Computed values

* PtAuB2 (F222): r2SCAN (remark: doubtful: the cell and its end members may not have kept one structure) excess enthalpy over a mechanical mixture of I4/mmm PtB and I4/mmm AuB 69.84 meV per atom